Computed values

| Crystal | Symmetry | Case | Functional | Remark | Average electron effective mass [m₀] |
|---|---|---|---|---|---|
| calcium sulphate (CaSO4) | F-43m | +1% strain applied along the [111] axis | RPBE | - | 0.70 |
| ordered Ge0.5Si2.5N4 | Pm | -3% isotropic strain within the (010) plane | rev-vdW-DF2 | - | 0.50 |
| caesium hexachlorogermanate (Cs2GeCl6) | Fm-3m | - | GGA-PBE | - | 0.76 |
| HfSnGe2O8 | Cmm2 | -1.2% isotropic strain within the (010) plane | DFT-LDA | - | 0.29 |
| magnesium germanium diarsenide (MgGeAs2) | Pna21 | - | GGA-PBEsol | doubtful | 0.07 |
| Mg3Cd3Zn2O8 | Pmm2 | +3% isotropic strain within the (001) plane | GGA-PBE | - | 0.18 |
| Ca3PbF8 | P4/mmm | applied [110]–[001] shear of +1.8% | GGA-PBE | - | 1.39 |
| Al2AsPO8 | P222 | -1.6% isotropic strain within the (100) plane | PBE+D3(BJ) | - | 0.66 |
| indium(II) sulfide (InS) | - | isolated sheet | r²SCAN | - | 0.26 |
| ZnPb3O4 | P4mm | +1% strain applied along the [100] axis | PBE+D3(BJ) | - | 0.44 |
| GeCO4 | Cc | - | LAK | - | 0.58 |
| GeSb2S4 | R3m | +1% uniaxial strain along [0001] | r2SCAN+rVV10 | doubtful: the gap is so narrow that the bands may be inverted | 0.26 |